DFT results

[WC] Sc4Rb3CsS8 [No. 160] (remark: doubtful): hole mass (harmonic mean over directions) = 0.553 m_e
[HSE06] B3N2P [No. 21], O(N) defect (site 3 of 3), 1 in 8 (remark: doubtful: it includes the strain energy of another functional's geometry): substitution energy = -0.30 eV